Calculated properties

HSE predicts that a Nb-for-Hf substitution in a-HfSiO4 (site-averaged) (remark: this method failed its lab check; a learned potential made the glass) has an ε(+1/0) − Ev of 3.86 eV, an Ec − ε(+1/0) of 2.08 eV, an ε(0/-1) − Ev of 4.84 eV and an Ec − ε(0/-1) of 1.10 eV.
r²SCAN predicts that C on Zr's site in amorphous ZrO2 (mean over sites, Fermi level at the valence band's top, against graphite and ω-Zr) (remark: the same calculation in HSE06 failed its lab check; a learned potential made the glass) has an E_f (q = +1) of 7.69 eV, an E_f (q = 0) of 8.13 eV, an E_f (q = -1) of 12.01 eV and an E_f (q = -2) of 14.81 eV.
r2SCAN+rVV10 predicts that amorphous As39Se61 (remark: a learned potential made the glass; this method failed its lab check; its conductivities tend to be low) has an Allen–Feldman (AF) thermal conductivity at room temperature of 0.147 W/mK and a thermal diffusivity κ/(ρc) at room temperature of 0.109 mm²/s.
r2SCAN+rVV10 predicts that amorphous indium-germanium-arsenic-selenium (10 at.% In, 23 at.% Ge, 35 at.% As and 32 at.% Se) (remark: a learned potential made the glass; its conductivities tend to be high) has a Cahill-Watson-Pohl minimum thermal conductivity at room temperature of 0.36 W/mK, a Cahill-Pohl minimum thermal conductivity at high temperature of 0.37 W/mK, a P-wave velocity VP of 2.86 km s⁻¹ and a transverse sound velocity vt of 1.54 km s⁻¹.
r2SCAN with HSE06's shift predicts that amorphous gallium-germanium-selenium (19 at.% Ga, 49 at.% Ge and 32 at.% Se) (remark: a learned potential made the glass) has a refractive index n at λ = 1550 nm of 4.075.
r²SCAN predicts that cobalt-titanium-boron metallic glass (66 at.% Co, 12 at.% Ti and 22 at.% B) (remark: a learned potential made the glass) has a mass density (ρ) of 7.67 g/cm³.
r2SCAN+rVV10 predicts that amorphous Sn61Zn20Hf19 oxide (remark: a learned potential made the glass; this method failed its lab check; its conductivities tend to be low) has a thermal conductivity (Allen-Feldman, 600 K) of 0.948 W/mK.
r2SCAN+rVV10 predicts that a-Zn-In-W-Zr-O (cation ratio Zn:In:W:Zr = 58:18:13:11) (remark: a learned potential made the glass) has a mass density (ρ) of 6.264 g/cm³, an elastic modulus (E) of 97.751 GPa, an average cation coordination of 4.931, a mean nearest-neighbour bond distance of 2.028 angstrom and a formation energy of -2.034 eV/atom.
r2SCAN+rVV10 predicts that amorphous Ta51Ba25Si17Zr7 oxide (remark: a learned potential made the glass; this method failed its lab check; its conductivities tend to be low) has a thermal conductivity (Allen-Feldman, 100 K) of 0.318 W/mK, a thermal conductivity (Allen-Feldman, 150 K) of 0.411 W/mK, a thermal conductivity (Allen-Feldman, 200 K) of 0.477 W/mK, a thermal conductivity (Allen-Feldman, 250 K) of 0.526 W/mK, a thermal conductivity (Allen-Feldman, 400 K) of 0.609 W/mK and a thermal conductivity (Allen-Feldman, 500 K) of 0.637 W/mK.
r2SCAN+rVV10 gives a-Si0.2C0.529N0.271:H (15 at.% H, mass density 3.127 g cm⁻³) (remark: a learned potential made the glass; the glass is under strong stress; the alloy has partly unmixed; this method failed its lab check; its conductivities tend to be low) a thermal conductivity (Allen-Feldman, 600 K) of 2.02 W/mK.
r²SCAN gives iron-vanadium-phosphorus-carbon metallic glass (67.5 at.% Fe, 7.5 at.% V, 15 at.% P and 10 at.% C) (remark: a learned potential made the glass) a harmonic cV at 500 K of 0.500 J/g·K and a harmonic cV at 600 K of 0.508 J/g·K.
a learned potential predicts that amorphous Si90Ta10 oxide has a mass density (ρ) of 2.685 g/cm³, a number density of 64.715 atoms/nm³ and a mean coordination of the cations of 4.102.
r2SCAN with HSE06's shift predicts that a-Y-Zr-O (cation ratio Y:Zr = 56:44) (remark: a learned potential made the glass) has a computed optical band gap (Tauc) of 5.227 eV and a refractive index n at λ = 633 nm of 2.071.
r2SCAN+rVV10 predicts that a-Zr-Ta-Hf-Si-O (cation ratio Zr:Ta:Hf:Si = 43:37:13:7) (remark: a learned potential made the glass) has a mass density (ρ) of 6.67 g/cm³.
r2SCAN+rVV10 predicts that a-Al26.5Hf6.3Zr6.3Y2.9O34.7N23.2 (remark: a learned potential made the glass; this method failed its lab check; its conductivities tend to be low) has an Allen–Feldman (AF) thermal conductivity at room temperature of 0.965 W/mK and a thermal diffusivity κ/(ρc) at room temperature of 0.409 mm²/s.
r2SCAN+rVV10 predicts that a-Si31.1Ca12.7O19.1N37.1 (remark: a learned potential made the glass) has a mass density (ρ) of 2.92 g/cm³.
r2SCAN+rVV10 gives a-Hf-Al-Nb-Si-O (cation ratio Hf:Al:Nb:Si = 45:26:23:6) (remark: a learned potential made the glass) a mass density (ρ) of 6.403 g/cm³, an elastic modulus (E) of 130.721 GPa, an average cation coordination of 5.645, a mean nearest-neighbour bond distance of 1.992 angstrom and a formation energy of -3.331 eV/atom.
r2SCAN+rVV10 gives amorphous Nb-doped Al2O3 (11 cation % Nb) (remark: a learned potential made the glass; this method failed its lab check; its conductivities tend to be low) an Allen–Feldman (AF) thermal conductivity at room temperature of 1.37 W/mK and a thermal diffusivity κ/(ρc) at room temperature of 0.555 mm²/s.
r2SCAN+rVV10 gives amorphous In90Sn10 oxide (remark: a learned potential made the glass) a mass density (ρ) of 6.86 g/cm³.
r²SCAN gives a Zr-on-Al antisite in a-Zr2Al2O7 (site-averaged, EF = E_VBM, chemical potentials referenced to ω-Zr and fcc Al) (remark: the same calculation in HSE06 failed its lab check; a learned potential made the glass) an E_f (q = +1) of -2.75 eV, an E_f (q = 0) of 0.85 eV and an E_f (q = -1) of 4.37 eV.
r2SCAN+rVV10 gives a-Si-Zn-Al-O (cation ratio Si:Zn:Al = 70:24:6) (remark: a learned potential made the glass; this method failed its lab check; its conductivities tend to be low) a thermal conductivity (Allen-Feldman, 100 K) of 0.418 W/mK, a thermal conductivity (Allen-Feldman, 150 K) of 0.563 W/mK, a thermal conductivity (Allen-Feldman, 200 K) of 0.663 W/mK, a thermal conductivity (Allen-Feldman, 250 K) of 0.735 W/mK, a thermal conductivity (Allen-Feldman, 400 K) of 0.863 W/mK and a thermal conductivity (Allen-Feldman, 500 K) of 0.909 W/mK.
r2SCAN+rVV10 predicts that a-Si-Y-Zr-B-O (cation ratio Si:Y:Zr:B = 43:26:24:7) (remark: a learned potential made the glass) has a mass density (ρ) of 3.93 g/cm³.
r2SCAN+rVV10 predicts that a-Ta-Si-Zr-Ti-O (cation ratio Ta:Si:Zr:Ti = 70:12:12:6) (remark: a learned potential made the glass) has a mass density (ρ) of 6.486 g/cm³, an elastic modulus (E) of 90.795 GPa, an average cation coordination of 5.533, a mean nearest-neighbour bond distance of 1.948 angstrom and a formation energy of -3.088 eV/atom.
r2SCAN+rVV10 predicts that a-Hf-Al-Zr-Si-O (cation ratio Hf:Al:Zr:Si = 60:16:16:8) (remark: a learned potential made the glass) has a Cahill-Watson-Pohl minimum thermal conductivity at room temperature of 1.0 W/mK, a Cahill-Pohl minimum thermal conductivity at high temperature of 1.1 W/mK, a P-wave velocity VP of 5.18 km s⁻¹ and a transverse sound velocity vt of 2.74 km s⁻¹.
r2SCAN+rVV10 gives a-Hf23.3Si14.3O36.8N25.6 (remark: a learned potential made the glass; this method failed its lab check; its conductivities tend to be low) a thermal conductivity (Allen-Feldman, 100 K) of 0.331 W/mK, a thermal conductivity (Allen-Feldman, 150 K) of 0.461 W/mK, a thermal conductivity (Allen-Feldman, 200 K) of 0.564 W/mK, a thermal conductivity (Allen-Feldman, 250 K) of 0.643 W/mK, a thermal conductivity (Allen-Feldman, 400 K) of 0.783 W/mK and a thermal conductivity (Allen-Feldman, 500 K) of 0.831 W/mK.
r2SCAN+rVV10 gives amorphous Hf54Bi28Si18 oxide (remark: a learned potential made the glass) a mass density (ρ) of 8.04 g/cm³.
r2SCAN+rVV10 gives a-ITO (In:Sn = 87:13) (remark: a learned potential made the glass) a mass density (ρ) of 6.825 g/cm³, an elastic modulus (E) of 110.724 GPa, an average cation coordination of 5.705, a mean nearest-neighbour bond distance of 2.155 angstrom and a formation energy of -1.777 eV/atom.
r2SCAN+rVV10 gives amorphous Zr/Lu-doped HfO2 (11 cation % Zr and 10 cation % Lu) (remark: a learned potential made the glass) a ⟨Z*⟩ of Hf of 5.04 e, a ⟨Z*⟩ of Lu of 3.77 e, a ⟨Z*⟩ of O of -2.53 e and a ⟨Z*⟩ of Zr of 5.12 e.
a learned potential predicts that a-Si21.9Ta9.2Ti3.1O51.3N14.5 has a mass density (ρ) of 3.957 g/cm³, a number density of 68.944 atoms/nm³ and a mean coordination of the cations of 4.344.
r2SCAN+rVV10 gives amorphous Hf80Al20 oxynitride with 48% N (remark: a learned potential made the glass; this method failed its lab check; its conductivities tend to be low) a thermal conductivity (Allen-Feldman, 600 K) of 0.943 W/mK.
r²SCAN predicts that amorphous Fe39B25Co21Y15 (remark: a learned potential made the glass; this method failed its lab check) has a κ_lat at room temperature of 0.69 W/mK.
r2SCAN+rVV10 gives amorphous Si51Ca22B14Al13 oxide (remark: a learned potential made the glass) a mass density (ρ) of 2.46 g/cm³.